Sn₂SiTe₃S (space group No. 8)
functional: RPA@r2SCAN
E_form: -0.21 eV/atom

As₂Sb₂Te₂Se (space group No. 11)
functional: rVV10
E_form: -0.05 eV/atom

Mo₅NbTi₃ (space group No. 44)
functional: PET-MAD-S 1.6 (machine-learned potential)
E_form: -0.11 eV/atom

Sn₈Cu₂Au₃Pd (space group No. 6)
functional: r2SCAN meta-GGA
E_form: -0.11 eV/atom